PBEsol gives Mg substituting for In (site 1 of 8) in In2PAs (space group Cm) (1 in 16) (remark: doubtful: it relaxed to a cell whose proportions differ from the given one's by over 8%) a computed HOMO-LUMO energy gap ΔE_HL of 0.000 eV.
r2SCAN gives a neutral Sn-on-In antisite (site 1 of 3) in Sr2Ag3In4Sn (space group P-4m2) (30-atom cell) an average outward relaxation of the first-neighbor shell around the defect of 0.004 Å and a largest displacement of a host atom of 0.025 Å.